Simulation summary

According to r²SCAN+rVV10, the reaction SiH3(g) + H* → SiH4(g) (abstraction by a radical) at a surface Si atom on 2×1 reconstructed (001) surface of 3C-SiC covered with H (1.52 nm² cell) (remark: this method missed its lab check on barriers; a barrierless path may exist) has an activation energy from the adsorbed state of 0.19 eV, a transition state energy with respect to the isolated reactants of -0.05 eV, an energy barrier of the reverse surface reaction, from adsorbed products of 0.33 eV and an overall reaction barrier, maximum energy rise from any state to a subsequent state, including product desorption of 0.19 eV.